Q: What does hybrid DFT (HSE06) give for GaVO4 (Pnc2, no. 30)?
A: The theoretical minimum direct band gap is 3.437 eV.